DFT results

formula	space group	method	result
GdRhO3	Pnma	DFT (r2SCAN)	total magnetic moment per atom 0.0 μ_B/atom
Na₄RaSb₂	No. 166	r2SCAN with spin–orbit coupling	valence-band spin splitting 0.00 meV; linear-in-k valence-band spin-splitting parameter 0.00 eV Å; spin-splitting energy ΔE (CB) 0.00 meV; conduction-band spin-splitting coefficient α 0.00 eV Å
ScHf₂Ir₄Zn	No. 166	DFT (r2SCAN)	3d orbital population per Zn atom (occupied states) 10; DOS-weighted average of E − E_F over occupied Zn 3d states -7.64 eV
Fe4Ni7Cu	P-1	DFT (r2SCAN)	Fe–Ni nearest-neighbor distance 2.42 Å; Ni–Cu nearest-neighbor distance 2.49 Å
GdNiIn	No. 189	DFT (r2SCAN)	5d orbital population per Gd atom (occupied states) 2.2; DOS-weighted average of E − E_F over occupied Gd 5d states -2.16 eV; 4f orbital population per Gd atom (occupied states) 7.0; DOS-weighted average of E − E_F over occupied Gd 4f states -5.16 eV; 3d orbital population per Ni atom (occupied states) 8.9; DOS-weighted average of E − E_F over occupied Ni 3d states -1.66 eV
Co₂Sn₃	No. 167	DFT (r2SCAN)	ΔH_f 0.2 eV/atom
EuCmV2O8	I-4m2	DFT (r2SCAN)	spacing between the uppermost valence band and the next one of like spin 0.00 eV
GeOF₂	No. 52	r2SCAN+rVV10	Ge–F nearest-neighbor distance 1.70 Å; Ge–O nearest-neighbor distance 1.75 Å